Simulation summary

At the r2SCAN level, SrBi in Cmcm shows a volume of 37.3 Å3/atom.